crystal & symmetry & functional & remark & orientationally averaged effective hole mass (harmonic average) [m0] \\
\hline
Sb4AsTe4Br & Cm, No. 8 & PBE+D3(BJ) & doubtful: the gap is so narrow that the bands may be inverted & 0.192 \\
Sb4SeTe5 & Cm, No. 8 & PBE+D3(BJ) & - & 0.219 \\